Simulation summary

- PbSiC2 [P-3m1], on the lattice of GeSiC2: rev-vdW-DF2 average distance from each atom to its closest neighbor 1.950 Å, ⟨dNN⟩ (Pb site, 3-fold coordination) 2.209 Å
- Sn2ZnO3, sheet, +4% biaxial strain in its plane: DFT-PBE average distance from each atom to its closest neighbor 2.148 Å, thickness t measured between outermost atomic centres 2.637 Å, distance from zinc to the closest atom in its first coordination shell 2.011 Å, first-shell Zn bond distance (max.) 2.073 Å
- Au3 Sn1 [#225], with the lattice vectors of Au3Pb: DFT (r2SCAN) average distance from each atom to its closest neighbor 2.982 Å, ⟨dNN⟩ (Sn site, 8-fold coordination) 2.982 Å
- TiAuLi2 [P4/mmm], on the lattice of TiAuCu2: DFT-PBEsol average distance from each atom to its closest neighbor 2.555 Å, ⟨dNN⟩ (Li site, 14-fold coordination) 2.822 Å
- ordered Sn0.1Si0.4Ge0.5 [#160], under biaxial strain of +2% in the (11-20) plane, other dimensions fixed: DFT-PBE average distance from each atom to its closest neighbor 2.481 Å, distance from tin to the closest atom in its first coordination shell 2.603 Å, first-shell Sn bond distance (max.) 2.664 Å
- Co1 Mn1 Ni2 [#47], -3.6% [100] uniaxial strain, lateral dimensions fixed: DFT-PBEsol average distance from each atom to its closest neighbor 2.373 Å, distance from cobalt to the closest atom in its first coordination shell 2.373 Å, first-shell Co bond distance (max.) 2.470 Å
- Nb1 O4 W1 [#14], +3% [010]/[001] shear strain: DFT-PBE average distance from each atom to its closest neighbor 2.034 Å, distance from niobium to the closest atom in its first coordination shell 2.065 Å, first-shell Nb bond distance (max.) 2.125 Å
- Cd1 S1 [#225], with the lattice vectors of CaS: DFT-PBE average distance from each atom to its closest neighbor 2.858 Å, ⟨dNN⟩ (Cd site, 6-fold coordination) 2.858 Å
- Hf1 Pt2 S8 Ti1 [#12], with the lattice vectors of HfTiSn2S8: DFT (r2SCAN) average distance from each atom to its closest neighbor 2.448 Å, ⟨dNN⟩ (Pt site, 6-fold coordination) 2.434 Å
- ordered In0.125Al0.875N [#123], under biaxial strain of +3% in the (001) plane, other dimensions fixed: DFT-PBEsol average distance from each atom to its closest neighbor 2.001 Å, distance from indium to the closest atom in its first coordination shell 2.142 Å, first-shell In bond distance (max.) 2.343 Å
- AgAuSe [Cmcm], on the lattice of AgAuS: DFT-PBEsol average distance from each atom to its closest neighbor 2.485 Å, ⟨dNN⟩ (Se site, 4-fold coordination) 2.505 Å
- C2 Fe1 N1 Sr1 [#123], with the lattice vectors of SrFeNO2: DFT-PBE average distance from each atom to its closest neighbor 2.061 Å, ⟨dNN⟩ (C site, 2-fold coordination) 1.997 Å
- C1 N2 V1 W2 [#156], with the lattice vectors of NbW2CN2: DFT-PBEsol average distance from each atom to its closest neighbor 2.181 Å, ⟨dNN⟩ (V site, 6-fold coordination) 2.190 Å
- CsCdIBr2 [P4/mmm], on the lattice of CsPbIBr2: DFT (r2SCAN) average distance from each atom to its closest neighbor 3.262 Å, ⟨dNN⟩ (Cd site, 6-fold coordination) 3.043 Å
- Ge2 O6 Ti1 [#164], with the lattice vectors of Hf2TiO6: DFT-PBEsol average distance from each atom to its closest neighbor 2.114 Å, ⟨dNN⟩ (Ge site, 8-fold coordination) 2.137 Å
- Mo2 Si4 Ta3 Zr3 [#38], +3.6% [100]/[001] shear strain: DFT (r2SCAN) average distance from each atom to its closest neighbor 2.611 Å, distance from tantalum to the closest atom in its first coordination shell 2.601 Å, first-shell Ta bond distance (max.) 3.357 Å
- PdCrO2 [C2/m], +2% biaxial strain in the (001) plane, other dimensions held: DFT-PBEsol average distance from each atom to its closest neighbor 1.981 Å, distance from oxygen to the closest atom in its first coordination shell 1.970 Å, first-shell O bond distance (max.) 2.015 Å
- BaSrNBr [R3m], +2.4% uniaxial strain along [0001], other dimensions held: DFT-PBEsol average distance from each atom to its closest neighbor 2.831 Å, distance from bromine to the closest atom in its first coordination shell 3.229 Å, first-shell Br bond distance (max.) 3.529 Å
- Ge4 Si2 Ta3 [#5], +1.5% [010]/[001] shear strain: DFT (r2SCAN) average distance from each atom to its closest neighbor 2.604 Å, distance from germanium to the closest atom in its first coordination shell 2.607 Å, first-shell Ge bond distance (max.) 3.385 Å
- C2 Hf2 N1 Zr1 [#156], with the lattice vectors of TiHf2C2N: DFT-PBEsol average distance from each atom to its closest neighbor 2.225 Å, ⟨dNN⟩ (Zr site, 6-fold coordination) 2.247 Å
- Cl6 Sn1 Tl2 [#225], under biaxial strain of +1.6% in the (110) plane, other dimensions fixed: DFT-PBE average distance from each atom to its closest neighbor 2.702 Å, distance from thallium to the closest atom in its first coordination shell 3.503 Å, first-shell Tl bond distance (max.) 3.859 Å
- Cd3 Hg3 Se8 Zn2 [#35], under biaxial strain of +2.4% in the (001) plane, other dimensions fixed: DFT-PBEsol average distance from each atom to its closest neighbor 2.568 Å, distance from zinc to the closest atom in its first coordination shell 2.500 Å, first-shell Zn bond distance (max.) 2.503 Å
- ordered Si0.5Sn0.5 [#225], under biaxial strain of +1.5% in the (001) plane, other dimensions fixed: DFT-PBE average distance from each atom to its closest neighbor 2.827 Å, distance from silicon to the closest atom in its first coordination shell 2.827 Å, first-shell Si bond distance (max.) 2.869 Å
- Br3 Ca1 Tl1 [#221], with the lattice vectors of CsCaBr3: DFT (r2SCAN) average distance from each atom to its closest neighbor 3.094 Å, ⟨dNN⟩ (Tl site, 12-fold coordination) 4.041 Å